## beta-Ga2O3 (space group C2/m), interstitial N, net spin 2 μB at charge +1 and 1 μB at charge 0, in a metastable form at charge +1
HSE06 results
remark: the host also self-traps holes; such barriers missed their lab check, and real ones can be far lower
classical thermal barrier for hole capture from the 1D configuration-coordinate model, starting charge state 0: 0.16 eV
ΔE<sub>b</sub> for h⁺ capture (Marcus), initial charge state 0: 0.09 eV

## LiLaBi<sub>2</sub> (space group P4/nmm, #129), r2SCAN structure
PBEsol results
remark: without dispersion, so weakly bound layers or chains may lie too far apart
(ρ₀λ)_a, constant mean free path: 18.3 ×10⁻¹⁶ Ω m²
(ρ₀λ)_c, constant mean free path: 119 ×10⁻¹⁶ Ω m²
resistivity × mean free path (constant MFP, based on direction-averaged conductivity): 25.4 ×10⁻¹⁶ Ω m²

## the gas-phase dissociation GeF4(PH3) → GeF4 + PH3
B2GP-PLYP-D3(BJ)//ωB97X-D3(BJ) results
remark: not checked against measurements
energy required to break the bond at T = 0 K: 0.10 eV

## clean Mo(110) vs. amorphous SiO<sub>2</sub> with 4.1 OH/nm², initial uptake of MoOCl4 after the inhibitor bis(dimethylamino)dimethylsilane (100 Pa; a layer with a one-molecule gap in each cell wherever it stays), precursor at 10 Pa
transition-state theory on optB88-vdW//r2SCAN+rVV10 (no better than guessing on published processes) results
remark: r2SCAN+rVV10 missed its lab check on sticking probabilities; first steps on ideal surfaces, not a film's selectivity; one patch of a glass that a learned potential made; the slab has a lower form; this approach missed its lab check on selectivity; uptake on Mo(110) is rough
log10 uptake rate on Mo(110) minus log10 uptake rate on SiO<sub>2</sub> at 250 °C: 4.8